Measurements on HfO2 (monoclinic, P21/c) find a band gap of 5.7 eV. With HSE06@PBE, we obtain for tetragonal HfO2 a calculated electronic band gap of 6.46 eV.